DFT results

triclinic ordered InP0.5Sb0.5 in P-1, As_P (6-fold site), on 1 of 9 sublattice sites by SevenNet-l3i5 (machine-learned potential) -> substitution energy -0.09 eV
tetragonal GeMnY(100) surface in P4/nmm, 11.8 Å slab by GGA-PBEsol -> work function 3.58 eV
tetragonal Al2MgSe4 in P-42m by AM05 -> calculated widest gap near the Fermi level 2.050 eV, calculated gap between filled and empty levels 2.050 eV
rhombohedral Au2In2Ni3 in R-3m, Ga_In, dopant: Ga, 25% by r²SCAN -> lattice constant a 4.280 Å, lattice constant c 20.25 Å, mean distance from the doped site to its 10 nearest neighbours 2.667 Å, change in volume per atom -2.696 %
cubic InTi3 in Pm-3m, In_Ti[0], 32-atom simulation cell by r²SCAN+SOC -> density of states within about 0.4 eV of the Fermi level 1.229 states/eV per atom
hexagonal CdS2SeZn2(10-10) surface in P63mc, 10.3 Å slab by HSE -> ionization potential 6.39 eV
hexagonal AlCNbZr in P-6m2 by GGA-PBEsol (remark: without LO-TO splitting) -> top optical phonon 616 cm⁻¹
cubic AgPdSr2 in Fm-3m by PET-MAD-S 1.6 (machine-learned potential) -> bulk modulus 42 GPa